Crystal; Space group; Theory; Remark; θCW [K]
CrPtB; Cmcm, orthorhombic; r2SCAN meta-GGA; -; -1910
Ta3V3Pt2; R32; r2SCAN meta-GGA; -; 49
Bi2Fe4O9; Pbam; r2SCAN meta-GGA; -; -1130
Ir₂VGa; P4/mmm, tetragonal; r2SCAN meta-GGA; -; 8.8
Ti₆RhPd; Cmmm, orthorhombic; r2SCAN meta-GGA; With all its spins parallel, the crystal lies 13 meV per spin above this order in r2SCAN, which is far less than in the model. So its spins don't follow the model, and none of these values can be relied on; -112
Sr2HfNbO6; P4/mmm; r2SCAN meta-GGA; -; 122
NbCoRh₂; P4/mmm, tetragonal; r2SCAN meta-GGA; With all its spins parallel, the crystal lies 2.7 meV per spin above this order in r2SCAN, which is far more than in the model. So its spins don't follow the model, and none of these values can be relied on; 328
CuNiSeS; R3m; r2SCAN meta-GGA; -; -198
Cr2AlC; R3m; r2SCAN meta-GGA; -; -88
V₂Cr₂C₃; C2/m, monoclinic; r2SCAN meta-GGA; -; -301
Cr₅Si₃B; P6₃/mcm, hexagonal; r2SCAN meta-GGA; -; 130
NiRh2Pt; P4mm; r2SCAN meta-GGA; -; 108
CoSe; Pmmn, orthorhombic; r2SCAN meta-GGA; -; -236
ZnCo₃F₈; C222, orthorhombic; r2SCAN+U; -; -55
ScMn₂Al₄; I4/mmm, tetragonal; r2SCAN meta-GGA; With all its spins parallel, the crystal lies 16 meV per spin above this order in r2SCAN, which is far less than in the model. So its spins don't follow the model, and none of these values can be relied on; -488
CsAg2IrCl8; P-1; r2SCAN meta-GGA; -; 102